wurtzite Al0.75Sc0.25N with La on 8.33% of the cation sites, (0001) film at 0% biaxial strain, one quasi-random Al32Sc12La4N48 cell; r²SCAN+rVV10 (remark: this method missed its lab check); high-frequency relative permittivity ε∞ perpendicular to c: 5.28; electronic contribution-only relative permittivity ε∞,33, 3 ∥ c: 5.42
w-ZnO:Mg with Mg at 33.3% of cation sites, (0001) film, 0% epitaxial strain, one Zn32Mg16O48 SQS supercell; r²SCAN+rVV10 (remark: this method missed its lab check); high-frequency relative permittivity ε∞ perpendicular to c: 3.66; electronic contribution-only relative permittivity ε∞,33, 3 ∥ c: 3.73
w-ZnO:Mg with Mg at 66.7% of cation sites, (0001) film, +2% epitaxial strain, one Mg32Zn16O48 SQS supercell; DFT-r2SCAN (remark: the same calculation in r2SCAN+rVV10 missed its lab check); high-frequency relative permittivity ε∞ perpendicular to c: 3.18; electronic contribution-only relative permittivity ε∞,33, 3 ∥ c: 3.26
wurtzite GaN with Li on 8.33% of the cation sites and Nb on 8.33% of the cation sites, stress-free, one quasi-random Ga40Li4Nb4N48 cell; DFT-HSE06 (remark: the same calculation in r2SCAN+rVV10 missed its lab check); high-frequency relative permittivity ε∞ perpendicular to c: 5.46; electronic contribution-only relative permittivity ε∞,33, 3 ∥ c: 5.71
wurtzite AlN co-doped with Mg (8.33% of cation sites) and Zr (8.33% of cation sites), (0001) film, -3% epitaxial strain, one Al40Mg4Zr4N48 SQS supercell; DFT-PBEsol (remark: the same calculation in r2SCAN+rVV10 missed its lab check); high-frequency relative permittivity ε∞ perpendicular to c: 4.96; electronic contribution-only relative permittivity ε∞,33, 3 ∥ c: 5.28
w-Ga0.75Sc0.25N:Lu with Lu at 16.7% of cation sites, fully relaxed, single Ga28Sc12Lu8N48 SQS; DFT-HSE06 (remark: the same calculation in r2SCAN+rVV10 missed its lab check); high-frequency relative permittivity ε∞ perpendicular to c: 5.43; electronic contribution-only relative permittivity ε∞,33, 3 ∥ c: 5.59
wurtzite Al0.75Sc0.25N co-doped with Zn (2.08% of cation sites) and Hf (2.08% of cation sites), fully relaxed, single Al34Sc12HfZnN48 SQS; DFT (LDA) (remark: the same calculation in r2SCAN+rVV10 missed its lab check); high-frequency relative permittivity ε∞ perpendicular to c: 5.26; electronic contribution-only relative permittivity ε∞,33, 3 ∥ c: 5.53
wurtzite AlN co-doped with Ca (8.33% of cation sites) and Ti (8.33% of cation sites), (0001) film, +1% epitaxial strain, one Al40Ca4Ti4N48 SQS supercell; DFT-PBEsol (remark: the same calculation in r2SCAN+rVV10 missed its lab check); high-frequency relative permittivity ε∞ perpendicular to c: 5.17; electronic contribution-only relative permittivity ε∞,33, 3 ∥ c: 5.50
wurtzite GaN with Gd on 16.7% of the cation sites, (0001) film at -2% biaxial strain, one quasi-random Ga40Gd8N48 cell; r²SCAN+rVV10 (remark: this method missed its lab check); high-frequency relative permittivity ε∞ perpendicular to c: 5.79; electronic contribution-only relative permittivity ε∞,33, 3 ∥ c: 6.01
wurtzite ZnO with Mg on 16.7% of the cation sites, stress-free, one quasi-random Zn40Mg8O48 cell; DFT-HSE06 (remark: the same calculation in r2SCAN+rVV10 missed its lab check); high-frequency relative permittivity ε∞ perpendicular to c: 3.52; electronic contribution-only relative permittivity ε∞,33, 3 ∥ c: 3.57
w-GaN:La with La at 8.33% of cation sites, (0001) film, +2% epitaxial strain, one Ga44La4N48 SQS supercell; DFT (LDA) (remark: the same calculation in r2SCAN+rVV10 missed its lab check); high-frequency relative permittivity ε∞ perpendicular to c: 6.36; electronic contribution-only relative permittivity ε∞,33, 3 ∥ c: 6.34
wurtzite Zn0.67Mg0.33O:La with 12.5% cation-site substitution and 6.25% of cation sites vacant for charge compensation, fully relaxed, single Zn23Mg16La6O48 SQS; DFT-r2SCAN (remark: the same calculation in r2SCAN+rVV10 missed its lab check); high-frequency relative permittivity ε∞ perpendicular to c: 3.68; electronic contribution-only relative permittivity ε∞,33, 3 ∥ c: 3.71
wurtzite AlN co-doped with Zn (8.33% of cation sites) and Sn (8.33% of cation sites), fully relaxed, single Al40Zn4Sn4N48 SQS; DFT-r2SCAN (remark: the same calculation in r2SCAN+rVV10 missed its lab check); high-frequency relative permittivity ε∞ perpendicular to c: 4.55; electronic contribution-only relative permittivity ε∞,33, 3 ∥ c: 4.81
wurtzite ZnO:La with 8.33% cation-site substitution and 4.17% of cation sites vacant for charge compensation, fully relaxed, single Zn42La4O48 SQS; DFT (LDA) (remark: the same calculation in r2SCAN+rVV10 missed its lab check); high-frequency relative permittivity ε∞ perpendicular to c: 4.73; electronic contribution-only relative permittivity ε∞,33, 3 ∥ c: 4.86
wurtzite Ga0.75Sc0.25N with Y on 16.7% of the cation sites, stress-free, one quasi-random Ga28Sc12Y8N48 cell; DFT-PBEsol (remark: the same calculation in r2SCAN+rVV10 missed its lab check); high-frequency relative permittivity ε∞ perpendicular to c: 6.48; electronic contribution-only relative permittivity ε∞,33, 3 ∥ c: 6.66
wurtzite GaN with Y on 25% of the cation sites, stress-free, one quasi-random Ga36Y12N48 cell; DFT (LDA) (remark: the same calculation in r2SCAN+rVV10 missed its lab check); high-frequency relative permittivity ε∞ perpendicular to c: 6.31; electronic contribution-only relative permittivity ε∞,33, 3 ∥ c: 6.37